La2ZrTiO7 (Cmc21) (+2% uniaxial strain along [100]) was studied in DFT (PBEsol), where its energy relative to the unstrained cell equals 2.774 meV/atom and its uniaxial stress, positive in tension equals 3.792 GPa.

CuAu-I Al0.5Ga0.5As (ε_biax = +1.5% in the (110) plane) was studied in DFT (r2SCAN), where its energy relative to the unstrained cell equals 3.796 meV/atom and its mean in-plane stress, positive in tension equals 1.741 GPa.

Within PET-MAD-S 1.6 (machine-learned potential), trigonal ordered Cd0.5Zn0.5S (P3m1) ((0001) in-plane biaxial strain of +4.5%, no out-of-plane cell relaxation) is found to have an energy relative to the unstrained cell of 37.28 meV/atom and a mean in-plane stress, positive in tension of 5.435 GPa.

An ultrathin sheet of ordered WS0.5Se1.5 (εyy = +1.6%, other strain components zero, y in-plane and ⊥ shortest lattice vector) was studied in PET-MAD-S 1.6+D3(BJ) (machine-learned potential), where its energy relative to the unstrained cell equals 2.940 meV/atom and its uniaxial stress, positive in tension equals 1.891 N/m.